First-principles data

Calculations on zinc-blende Si0.5Ge0.5 (+1% (111) biaxial strain) with DFT-r2SCAN yield an energy relative to the unstrained cell of 2.585 meV/atom and a mean in-plane stress, positive in tension of 2.018 GPa.
With SCAN, we obtain for CrSnO4 [Cmmm, orthorhombic] (remark: doubtful: the cells may be in different spin or electronic states, so their differences needn't come from the stated change) a largest spin moment on one atom of 2.236 μB.
With DFT-r2SCAN, we obtain for SrPdP [I4_1md, tetragonal] a volume of 21.7 Å³/atom.
With AM05, we obtain for ordered In0.2Al0.8Sb [Imm2, orthorhombic] (remark: doubtful) a mean electron effective mass of 0.07 m_e.